DFT results

1. 0.25 ML O(hcp)/Ru(0001)-(2×2), surface Ru atom (bonded to O and 9 Ru, and to W of the adsorbate; 1.2 Å below the adsorbate-free surface's top heavy atom) beside reacted WOCl4 (split into Cl3OW (on O and Ru) and Cl (on Ru)), coverage 0.99 per nm²: r2SCAN ΔSCF on r2SCAN+rVV10 geometries (remark: its lab check passed, but had no case like this; other products may be lower) core-level Ru 3d5/2 binding energy (from the Fermi level, calibrated to one measured line) 280.11 eV, core-level Ru 3d5/2 binding-energy shift (relative to the substrate's own line) 0.11 eV, initial-state part of the Ru 3d5/2 shift (relative to the substrate's own line) 0.04 eV, final-state (screening) part of the Ru 3d5/2 shift (relative to the substrate's own line) 0.07 eV